Computed values

HSE06 + spin-orbit coupling predicts that electrons in monoclinic InSe (C2/m) has a highest power factor over relaxation time (300 K) of 20 ×10¹⁰ W/(m K² s), a highest power factor over relaxation time (600 K) of 63 ×10¹⁰ W/(m K² s) and a highest power factor over relaxation time (900 K) of 110 ×10¹⁰ W/(m K² s). r2SCAN + spin-orbit coupling predicts that ordered HgSe0.2S0.8 (No. 156) (remark: The undoped crystal's own electrons and holes change the coefficient by 10 μV/K or more up to 10¹⁹ per cm³ at 300 K, up to 10²⁰ at 600 K and up to 10²⁰ at 900 K, and the second set's often at heavier doping and lower temperature too. Those values, of which some even have their sign reversed, hang on the overlap, and on giving electrons and holes the same relaxation time. r2SCAN can close a real gap. HSE06 gives these bands a gap of 0.06 eV) has a undoped conductivity over relaxation time (a, 300 K) of 0.88 ×10¹⁸ per Ω m s, a undoped conductivity over relaxation time (a, 600 K) of 2.4 ×10¹⁸ per Ω m s and a undoped conductivity over relaxation time (a, 900 K) of 4.1 ×10¹⁸ per Ω m s. HSE06 + spin-orbit coupling predicts that electron carriers in C6Cd2N6Ru (No. 162) has a Seebeck coefficient at 900 K (doping 1e+18 per cm³) of -653 μV/K, a Seebeck coefficient at 900 K (doping 1e+19 per cm³) of -456 μV/K, a Seebeck coefficient at 900 K (doping 1e+20 per cm³) of -269 μV/K and a Seebeck coefficient at 900 K (doping 1e+21 per cm³) of -134 μV/K. r2SCAN+rVV10 predicts that As2BiS4 (No. 1) (at 300 K) has a frequency below which heat is carried in 100 nm grains (50%) of 25 cm-1 and a frequency below which heat is carried in 100 nm grains (90%) of 102 cm-1. r²SCAN gives AuGaS2 (Cc) a static permittivity of 9.3. r2SCAN+rVV10 gives Ba2MgP2 (Cmc21) (at 600 K) a median speed (heat carriers along the best direction) of 1.7 km/s and a median lifetime (heat carriers along the best direction) of 7.5 ps. r2SCAN+U gives thulium vanadium oxide (Tm2V2O7) (No. 227) a rms displacement along one axis at 298 K (Tm) of 0.091 Å, a rms displacement along one axis at 298 K (V) of 0.076 Å and a rms displacement along one axis at 298 K (O) of 0.080 Å. r2SCAN+rVV10 predicts that thallium terbium selenide (TlTbSe2) (No. 166) (at 600 K) has a median free path (heat carriers) of 3.7 nm, a median speed (heat carriers) of 1.6 km/s and a median lifetime (heat carriers) of 2.8 ps. r²SCAN predicts that silver zinc aluminum selenide (AgZn2AlSe4) (No. 121) (remark: without LO-TO splitting) has a top optical phonon of 361 cm⁻¹. r²SCAN predicts that BiTi8O7 (Cmmm) has a net moment of 0.06 μB per atom. r2SCAN+U and HSE06 gives strontium vanadium oxide (Sr4V4O11) (No. 6) an electronic permittivity of 5.72, an ionic permittivity of 27.4, a refractive index of 2.39, a birefringence of 0.168, a reflectance below the gap of 0.168 and an electronic polarisability of 34.5 Å³ per formula unit. r²SCAN gives ClHOPb (No. 62) a rms displacement at 298 K (Pb, a) of 0.147 Å, a rms displacement at 298 K (Pb, b) of 0.138 Å, a rms displacement at 298 K (Pb, c) of 0.174 Å, a rms displacement at 298 K (O, a) of 0.130 Å, a rms displacement at 298 K (O, b) of 0.139 Å and a rms displacement at 298 K (O, c) of 0.141 Å. r²SCAN gives rubidium gadolinium oxide (RbGdO2) (No. 166) a nearest neighbours (Gd–O) of 2.35 Å and a nearest neighbours (Rb–O) of 2.93 Å. HSE06 + spin-orbit coupling gives electron carriers in lithium niobium oxide (Li7NbO6) (No. 146) a highest power factor over relaxation time (300 K) of 20 ×10¹⁰ W/(m K² s), a highest power factor over relaxation time (600 K) of 25 ×10¹⁰ W/(m K² s) and a highest power factor over relaxation time (900 K) of 25 ×10¹⁰ W/(m K² s). r2SCAN+rVV10 gives SrAl2Se4 (Cccm) a rms displacement at 298 K (Sr, a) of 0.135 Å, a rms displacement at 298 K (Sr, b) of 0.110 Å, a rms displacement at 298 K (Sr, c) of 0.108 Å, a rms displacement at 298 K (Al, a) of 0.084 Å, a rms displacement at 298 K (Al, b) of 0.109 Å and a rms displacement at 298 K (Al, c) of 0.110 Å. HSE06 + spin-orbit coupling gives hole carriers in ordered AlAs0.5P0.5 (No. 115) a Seebeck coefficient at 300 K (doping 1e+18 per cm³) of 508 μV/K, a Seebeck coefficient at 300 K (doping 1e+19 per cm³) of 317 μV/K, a Seebeck coefficient at 300 K (doping 1e+20 per cm³) of 156 μV/K and a Seebeck coefficient at 300 K (doping 1e+21 per cm³) of 56 μV/K.